Formula & Symmetry & Functional & Result \\
\hline
hexagonal YScB4 & P6/mmm & r2SCAN & interband ε2 (0.5 eV) 7.5; interband ε2 (0.75 eV) 3.1; interband ε2 (1 eV) 2.2; interband ε2 (1.25 eV) 2.6; interband ε2 (1.5 eV) 3.9; interband ε2 (2 eV) 9.4 \\
orthorhombic La2Pt9Zn & Cmmm & r2SCAN & interband ε2 (0.5 eV) 82; interband ε2 (0.75 eV) 61; interband ε2 (1 eV) 42; interband ε2 (1.25 eV) 38; interband ε2 (1.5 eV) 30; interband ε2 (2 eV) 24 \\
Sc2TiNi3 & Immm & r2SCAN & interband ε2 (0.5 eV) 52; interband ε2 (0.75 eV) 37; interband ε2 (1 eV) 34; interband ε2 (1.25 eV) 34; interband ε2 (1.5 eV) 26; interband ε2 (2 eV) 18 \\
orthorhombic Ca2Ga3Al5 & Ibam & r2SCAN & interband ε2 (3 eV) 26; interband ε2 (5 eV) 4.9 \\
BaPtAuZn2 & I4mm & r2SCAN & interband ε2 (3 eV) 9.4; interband ε2 (5 eV) 4.1 \\
monoclinic NiTi6N3 & P21/m & r2SCAN & interband ε2 (0.5 eV) 61; interband ε2 (0.75 eV) 50; interband ε2 (1 eV) 41; interband ε2 (1.25 eV) 30; interband ε2 (1.5 eV) 24; interband ε2 (2 eV) 20 \\
Ca2Pd4AlSn3 & P-4m2 & r2SCAN & interband ε2 (3 eV) 4.9; interband ε2 (5 eV) 5.9 \\
Zn2GaAl2 & C2/m & r2SCAN & interband ε2 (3 eV) 7.3; interband ε2 (5 eV) 1.5 \\